formula  space group  functional  formation energy [eV/atom]
Ta2V2C3  C2/m  r²SCAN  -0.7
HgAuS  C2/m  r²SCAN  -0.2
Sr3Ga2Ge4O14  C2  HSE  -2.2
Sr2SnBi2  Cmc21  LDA  -0.7